Computed values

Within HSE, rhombohedral Sr3CuAg2As3 in No. 155 is found to have a density of electronic states g(E) within roughly 0.2 eV on either side of the Fermi level of 0.052 states/eV per atom.

orthorhombic MgRuGa in No. 47 (+2.4% (100) biaxial strain) was studied in LDA (VWN), where its density of electronic states g(E) within roughly 0.2 eV on either side of the Fermi level equals 0.684 states/eV per atom and its mean magnitude of the group velocity on the Fermi surface equals 4.120 10⁵ m/s.